Simulation summary

| compound | symmetry | system | theory | remark | result |
|---|---|---|---|---|---|
| Zn on Si's site near the interface of pseudomorphic Si0.75Ge0.25 on Si(001) | - | 2.0 Å into the Si from interface 1, Si coordination 4 | TASK | one site in one model; a charge may be bound only by the small cell; the same calculation in HSE06 missed its lab check | effective correlation energy U (charge 0) 0.22 eV |
| AlAs (F-43m) with Mg on 6.25% of the Al sites (1.4×10²¹ cm⁻³) | - | periodic array of neutral dopants, at the undoped r2SCAN lattice, no spin-orbit coupling | TASK on r2SCAN geometries | not checked against measurements | number of free holes per dopant 1 |
| alpha-alumina | - | Ge dopant on an Al site next to a Ca dopant on an Al site, charge +2, spin 1, about C1 symmetry, nucleus: O with 4 Al at 1.87 to 2.19 Å and 1 O at 2.14 Å, with the most spin | r2SCAN on HSE06 geometries | in a test radical the isotropic part was over 25% off the all-electron value | isotropic ¹⁷O hyperfine coupling a -39.2 MHz; axial ¹⁷O hyperfine coupling b (A∥ = a + 2b) -39.2 MHz |
| m-phase HfO2(010) film between TiN(001) contacts with 7.5 added oxygen atoms per square nanometer | - | O atom (bonded to 1 H at 0.99 Å, 1 Ti at 2.04 Å and 2 Hf at 2.25 to 2.51 Å; bonded to the added H; 2.2 Å into the monoclinic HfO2(010) from the electrode's outer plane) at interstitial H (2.1 Å into the monoclinic HfO2(010) from the electrode's outer plane) in a stack | PBEsol ΔSCF on r2SCAN geometries | atoms' shifts narrowly missed their lab check; one small model of the interface; the shift's zero is unsure by a few tenths of an eV | core-level O 1s binding-energy shift (relative to the mean line 3 to 5.5 Å from the metal in the monoclinic HfO2(010) without the defect) 0.49 eV; initial-state part of the O 1s shift (relative to the mean line 3 to 5.5 Å from the metal in the monoclinic HfO2(010) without the defect) 0.53 eV; final-state (screening) part of the O 1s shift (relative to the mean line 3 to 5.5 Å from the metal in the monoclinic HfO2(010) without the defect) -0.04 eV |
| Cl at an interstitial site in amorphous In-Zn oxide (In:Zn = 5:1 at. ratio) | - | at a site where it rests at charge -1 as a chloride ion, with Cl bonded to In at 2.65 Å, In at 2.74 Å, In at 2.82 Å, In at 2.93 Å, Fermi level at the conduction band minimum, against ½Cl2 | DFT (r2SCAN) | a learned potential made the glass; not checked against measurements; one site in one model; includes a lasting rearrangement of the glass | formation energy (charge -1) -0.21 eV |
| the transition state of the gas-phase ligand exchange Ti(CH3)Cl3 + SiCl4 → TiCl4 + SiCl3CH3 | - | singlet path | ωB97X-D3(BJ) | - | Ti-C distance (breaking bond) 2.24 Å; Ti-C Mayer bond order (breaking bond) 0.68; Si-Cl distance (breaking bond) 2.09 Å; Si-Cl Mayer bond order (breaking bond) 0.99; Ti-Cl distance (forming bond) 2.65 Å; Ti-Cl Mayer bond order (forming bond) 0.38 |
| surface reaction MoF5* + Si* → MoF4* + SiF* on the Si-terminated Mo5Si3(110) surface | - | - | harmonic transition-state theory on RPBE//rev-vdW-DF2 | a much lower path may exist | log10 of the forward rate constant in s⁻¹ (200 °C, per site at unit coverages) 1.3; log10 of the forward rate constant in s⁻¹ (300 °C, per site at unit coverages) 3.4; log10 of the forward rate constant in s⁻¹ (400 °C, per site at unit coverages) 5.0; log10 of the backward rate constant in s⁻¹ (300 °C, per site at unit coverages) -4.4 |
| amorphous 2:3:1 indium-gallium-zinc oxide | - | O atom (neighbours Ga at 1.84 Å (which has 4 O), Zn at 1.90 Å (4 O), In at 2.05 Å (3 O); 2.58 Å from the defect) at an O vacancy holding one H (charge -1; as H on metal; the missing O was bonded to 3 In; nearest metals In at 1.8 Å, In at 2.3 Å, In at 2.5 Å, Zn at 2.9 Å and Ga at 3.0 Å) | DFT (r2SCAN) | not checked against measurements; a learned potential made the glass; metals trap two of the electrons, and in HSE06 such forms are almost never as stable as charge +1; without the cell's charged background, about 0.2 eV higher per unit of positive charge; with the core hole its sign may differ | initial-state O 1s binding-energy shift (relative to its element's mean in the defect-free film) -0.25 eV; initial-state O 1s binding-energy shift (relative to the same atom without the defect) 0.41 eV |
| non-crystalline Ga-Zn oxide of metal composition Ga:Zn = 5:1 | - | O atom (bonded to 3 Ga; 2.79 Å from the defect) at an O vacancy holding two H (charge +2; as one H on metal and a hydroxyl; the missing O was bonded to 3 Ga; nearest metals Ga at 1.8 Å, Ga at 2.0 Å, Ga at 2.2 Å, Ga at 3.1 Å and Zn at 3.6 Å) | LAK on r2SCAN geometries | such values missed their lab check; a learned potential made the glass | quadrupole coupling C_Q of ¹⁷O 3.98 MHz |
| beta-gallium oxide | - | Tc dopant on a Ga site, charge +3, spin 1/2, on the Ga site with 4 O at a mean 1.84 Å, about Cs symmetry, nucleus: Ga with 6 O at 1.91 to 2.20 Å, 3.49 Å from the atom with the most spin, mean of 2 alike | hybrid DFT (HSE06) | the isotropic part lacks core polarization | principal ⁶⁹Ga hyperfine value (smallest in size) 1.68 MHz; principal ⁶⁹Ga hyperfine value (middle in size) 1.75 MHz; principal ⁶⁹Ga hyperfine value (largest in size) 3.06 MHz |
| O dangling bond (one Si back-bond) near the a-SiO2/1L-MoS2 interface | - | 2.4 Å into the amorphous SiO2 from interface 2, total charge 0, reaction: O-H → bare O + H on a nearby anion | RPBE + transition-state theory with a kT/h prefactor | one path at one site in one model; not checked against measurements | log10 of the zero-point-corrected forward rate per second (at 125 °C) -15.0; log10 of the zero-point-corrected forward rate per second (at 400 °C) -3.3 |
| zircon-type ZrSiO4 | - | diffusion of the F_O-V_O complex, path: the lowest for long-range travel, charge +1 | DFT (r2SCAN) | a rival form or path lies close; not checked against measurements | migration volume (positive if pressure raises the barrier) 1.4 Å³; slope of the migration barrier with tensile biaxial strain in the (001) plane -32 meV/%; slope of the migration barrier with tensile strain under uniaxial stress along [100] (minimum over orientations) -80 meV/%; slope of the migration barrier with tensile strain under uniaxial stress along [100] (maximum over orientations) 49 meV/% |
| OH-covered a-SiO2 with 4.1 OH nm⁻² | - | reaction O-H* + O-NbF4* → (O)2NbF3* + HF (later ligand exchange; following O-H* + NbF5 → O-NbF4* + HF; the grafted Nb is bonded to one O and one OH of the surface), periodic surface cell, 1.45 nm² | HSE06-D3(BJ)//r2SCAN+rVV10 | r2SCAN+rVV10 missed its lab check on barriers; a lower path may exist; one patch of a glass that a learned potential made; the saddle may be that of another motion | activation barrier 1.12 eV; reverse barrier (from the adsorbed products) 0.03 eV; overall barrier (largest rise from any state to a later one, desorption included) 1.30 eV |
| Pt(MeCp)Me3 adsorbed on bare GaN(10-10) | - | molecular adsorption, coverage 1.01 nm⁻² | r2SCAN+rVV10 | not checked against measurements; partly dissociated, with a bond stretched by over 18%; at best metastable, as a reacted form is lower in r2SCAN+rVV10 | adsorption energy (negative if bound) -1.73 eV |
| isolated Ni atom on the clean (10-10) surface of wurtzite-phase ZnO | - | no chemical reaction with the support | HSE06+D3(BJ)//r2SCAN+rVV10 | the same calculation in r2SCAN+rVV10 missed its lab check; the intact adatom is only metastable | binding energy against the free atom (positive if bound) 2.06 eV |
| amorphous 1:3:2 indium-gallium-zinc oxide | - | O atom (bonded to 1 In and 2 Ga; to 1 In, 2 Ga and 1 Zn without the defect; 3.78 Å from the defect) at an O vacancy with one H 3.9 Å away (charge -1; as H on metal; the missing O was bonded to 2 Ga and 1 Zn; the metals nearest to the vacant site are Zn at 1.2 Å, Ga at 1.8 Å, Ga at 2.2 Å, Zn at 3.1 Å and Zn at 3.6 Å) | DFT (r2SCAN) | not checked against measurements; a learned potential made the glass; metals trap two of the electrons, and in HSE06 such forms are almost never as stable as charge +1; includes a lasting rearrangement of the glass; without the cell's charged background, about 0.2 eV higher per unit of positive charge; with the core hole its sign may differ | initial-state O 1s binding-energy shift (relative to its element's mean in the defect-free film) -0.59 eV; initial-state O 1s binding-energy shift (relative to the same atom without the defect) -0.32 eV |
| the reaction HCHO* → HCO* + H* on Ru(0001) precovered with 0.6 cymene per nm² | - | 1.59 nm² cell, cymene: p-cymene | rev-vdW-DF2 | this method missed its lab check on clean surfaces' barriers; an adsorbed state may be short-lived | reverse activation barrier from the separately adsorbed products 0.39 eV |
| hydroxylated bixbyite Y2O3(111) with 3.1 bridging OH/nm² | - | reaction O-H* + WF6 → O-WF5* + HF (first ligand exchange), periodic surface cell, 1.94 nm² | HSE06-D3(BJ)//r2SCAN+rVV10 | r2SCAN+rVV10 missed its lab check on barriers; a higher saddle may lie on the way; other bonds change too | transition-state energy (relative to the separated reactants) -1.73 eV; reverse barrier (from the adsorbed products) 1.68 eV |
| zincblende zinc sulfide | F-43m, #216 | zinc divacancy, charge -2, atom: S with 1 S at 2.13 Å and 2 Zn at 2.38 Å, 1.7 Å from the defect | DFT (r2SCAN) | - | Bader charge of S (ground state) -0.41 e; change in the Bader charge of S (from the perfect crystal) 0.53 e |
| boron in-diffusion at the Mo/Si-terminated tetragonal MoSi2(110) surface | - | 1.9 B atoms/nm², from the lowest-energy site within 2.15 Å below the surface to the lowest-energy site at a depth of 2.15–4.3 Å | r2SCAN+rVV10 on rescaled rev-vdW-DF2 geometries | not checked against measurements; metastable, as a structure with a displaced host atom lies lower; the saddle leads to a state with a displaced host atom | overall barrier (without zero-point energy) 2.08 eV |
| Ag monomer on Mo(211) | - | - | transition-state theory on RPBE with r2SCAN+rVV10's prefactor | the same calculation in r2SCAN+rVV10 missed its lab check on barriers; only a scale, as the barrier is under 3 kT | rate per path of hopping in the easiest direction (400 °C) 6.1e+10 s⁻¹ |
| amorphous InGaZnO4 | - | Ga atom (bonded to 5 O; 3.04 Å from the defect) at an O vacancy with one H 2.6 Å away (charge -1; as H on metal; the missing O was bonded to 1 In, 1 Ga and 1 Zn; the metals nearest to the vacant site are In at 1.5 Å, Ga at 1.6 Å, Ga at 2.6 Å, Ga at 3.5 Å and Ga at 3.6 Å) | DFT (r2SCAN) | not checked against measurements; a learned potential made the glass; the structure isn't a minimum in HSE06; metals trap two of the electrons, and in HSE06 such forms are almost never as stable as charge +1; without the cell's charged background, about 0.2 eV higher per unit of positive charge; with the core hole its sign may differ | initial-state Ga 1s binding-energy shift (relative to its element's mean in the defect-free film) -0.04 eV; initial-state Ga 1s binding-energy shift (relative to the same atom without the defect) 0.04 eV |
| non-crystalline In-Ga oxide of metal composition In:Ga = 1:5 | - | Ga atom (neighbours O at 1.82, 1.82, 1.87 and 1.87 Å; nearest metal Ga at 2.88 Å; 3.35 Å from the defect) at interstitial H (charge +1; as a hydroxyl; nearest metals Ga at 2.5 Å, Ga at 2.6 Å, In at 2.7 Å, Ga at 3.2 Å and Ga at 3.4 Å) | DFT (r2SCAN) | not checked against measurements; a learned potential made the glass; includes a lasting rearrangement of the glass; without the cell's charged background, about 0.2 eV higher per unit of positive charge; with the core hole its sign may differ | initial-state Ga 1s binding-energy shift (relative to its element's mean in the defect-free film) 0.19 eV; initial-state Ga 1s binding-energy shift (relative to the same atom without the defect) 0.28 eV |
| gas-phase ion-pair formation e⁻ + B(OEt)3 → B(OEt)2⁺ + OEt⁻ + e⁻ | - | - | CCSD(T)//ωB97X-D3(BJ) | not checked against measurements | thermochemical threshold energy at 0 K 9.92 eV |
| 4H-silicon carbide | P6_3mc, #186 | F at an interstitial site next to a Ti dopant on a Si site, 4H polytype, charge 0, spin 1/2, on the quasi-cubic site of Si, about Cs symmetry, nucleus: Si with 4 C at 1.83 to 1.91 Å, 3.23 Å from the atom with the most spin, mean of 2 alike | r2SCAN on HSE06 geometries | this charge is never the stable one; the isotropic part lacks core polarization | isotropic ²⁹Si hyperfine coupling a -24.0 MHz; axial ²⁹Si hyperfine coupling b (A∥ = a + 2b) -1.06 MHz |
| shorted capacitor of monoclinic (P21/c) ZrO2 (001) between O-ended RuO2(100) electrodes | - | 8 cation planes thick, clamped to the polar phase's lattice, twofold axis a along the polar phase's long axis, rutile RuO2 strained to fit the film, abrupt single-domain model | LDA on r2SCAN+rVV10 geometries | not checked against measurements; an electrode reconstructed; an energy is sensitive to spin; an electrode reconstructed in the reference capacitor; the film didn't stay polar in the reference capacitor | energy relative to the same capacitor with a film that started polar 33 meV per formula unit |
| gaseous WOCl4(thf) | - | name: tetrachlorooxo(tetrahydrofuran)tungsten | binary-encounter-Bethe (BEB) theory on Hartree-Fock orbitals with an ωB97M-V threshold | not checked against measurements; its ionization threshold is unsure | peak total electron-impact ionization cross section 27.2 Å²; electron energy at the peak of the ionization cross section 79 eV |
| gaseous NiH(dmap) | - | name: (1-dimethylamino-2-propoxo)hydridonickel | G0W0@ωB97X-D3(BJ)//ωB97X-D3(BJ) | not checked against measurements | binding energy of occupied level 25 (counted from the highest, with levels of like energy grouped) 14.4 eV; binding energy of occupied level 26 (counted from the highest, with levels of like energy grouped) 14.4 eV; binding energy of occupied level 27 (counted from the highest, with levels of like energy grouped) 14.8 eV; binding energy of occupied level 28 (counted from the highest, with levels of like energy grouped) 14.8 eV; binding energy of occupied level 29 (counted from the highest, with levels of like energy grouped) 14.9 eV; binding energy of occupied level 30 (counted from the highest, with levels of like energy grouped) 15.7 eV |
| bare Ir(111) | - | C atom (bonded to 3 H and C; C-C 1.51 Å; one of 2 alike) of intact adsorbed Ir(acac)3, coverage 0.63 per nm² | PBEsol ΔSCF on r2SCAN+rVV10 geometries | its lab check passed, but had no case like this | core-level C 1s binding energy (from the Fermi level, calibrated to one measured line) 284.09 eV |
| aqueous-phase In–O bond scission by OH⁻ in the indium silicate model cluster [In(OH)3-OSi(OH)3]⁻ | - | 1 M etchant, +3 explicit H2O, hydrolytic cleavage | ωB97M-V/SMD//B3LYP-D4 | this method missed its lab check; continuum solvation is poor at so high a charge; includes the metal's uptake of water; the metal may hold too few waters; forms with a further bridge, which can be much lower, were left out | electronic energy of the product complex relative to the separated reactants -73.3 kJ/mol |
| bare Pt(111) | - | O atom (bonded to C, and to Pt of the surface) of intact adsorbed HCOOH, coverage 0.94 per nm² | r2SCAN ΔSCF on r2SCAN+rVV10 geometries | - | core-level O 1s binding energy (from the Fermi level, calibrated to one measured line) 531.94 eV |
| Sr-Si co-doped wurtzite AlN with 8.33% Sr and 8.33% Si on the cation sites | - | zero external stress, single Al40Sr4Si4N48 SQS cell, concerted ferroelectric switching via layered hexagonal geometry | r2SCAN+rVV10 | - | volume per cation site (at the transition state) 20.81 Å³; c/a ratio (at the transition state) 1.266; calculated band gap (at the transition state) 3.12 eV |